hybrid DFT (HSE06) gives CH7NO in Pbca a calculated lowest direct bandgap of 6.90 eV and a calculated energy gap including spin-orbit interaction of 6.90 eV.

r²SCAN+rVV10 gives K2MgHf2Se6 in C2/m a V/N of 27.3 Å³ per atom.

DFT (r2SCAN) predicts that Ga7MgBa2 in P-4m2 has a calculated band-gap energy of 0.00 eV.

r²SCAN+rVV10 shifted to the HSE06 gap gives InCdCsCl6 in P312 a refractive index in the long-wavelength limit of 1.67, a high-frequency dielectric constant of 2.80, a refractive index at 589 nm of 1.70, a long-wavelength refractive-index anisotropy of 0.004, a birefringence at 589 nm of 0.005 and an Abbe number V_d of 39.

r²SCAN+rVV10 predicts that CaBrCl in P2_1/m has a CBM effective mass of 0.91 m_0.

DFT (r2SCAN) gives Y3In3Al2 in Cmcm a maximum ρλ over the transport axes of 27.6 ×10⁻¹⁶ Ω m².

DFT (r2SCAN) predicts that Cr2Y5C7 in Cmmm has an electric field gradient (EFG) V_zz at chromium nuclei of -5.39 ×10²¹ V/m², an EFG asymmetry (Cr) of 0.25, a size of the Cr NMR quadrupolar coupling C_Q of 19.5 MHz and a Cr NQR frequency ν_NQR (highest line) of 9.87 MHz.

DFT (r2SCAN) predicts that In2HfSc in P4/mmm has a shortest Hf–In bond length of 3.12 Å and a d_NN(Sc–Sc) of 3.14 Å.

DFT (r2SCAN) predicts that Rh7Y4As6 in Im-3m has an electric field gradient (EFG) V_zz at yttrium nuclei of 12.1 ×10²¹ V/m², an EFG asymmetry (Y) of 0.00, an electric field gradient (EFG) V_zz at arsenic nuclei of 5.69 ×10²¹ V/m², an EFG asymmetry (As) of 0.00, a size of the As NMR quadrupolar coupling C_Q of 42.8 MHz and an As NQR frequency ν_NQR (highest line) of 21.4 MHz.

r²SCAN+rVV10 predicts that PdTlKBr4 in Pmmm has an electric field gradient (EFG) V_zz at potassium nuclei of 0.35 ×10²¹ V/m², an EFG asymmetry (K) of 0.77, a size of the K NMR quadrupolar coupling C_Q of 0.509 MHz, a K NQR frequency ν_NQR (highest line) of 0.278 MHz, an electric field gradient (EFG) V_zz at thallium nuclei of -2.89 ×10²¹ V/m² and an EFG asymmetry (Tl) of 0.89.

DFT (r2SCAN) gives ZnAu3Cu6 in P2_1/m an average net Bader charge per Cu atom of 0.19 e, an average net Bader charge per Au atom of -0.48 e and an average net Bader charge per Zn atom of 0.31 e.

r²SCAN+U shifted to the HSE06 gap predicts that CeZrMoO6 in P42nm has a refractive index in the long-wavelength limit of 2.40, a high-frequency dielectric constant of 5.77, a refractive index at 589 nm of 2.72, a long-wavelength refractive-index anisotropy of 0.089, a birefringence at 589 nm of 0.708 and a photon energy hν at the 1 per micron onset of direct absorption of 1.70 eV.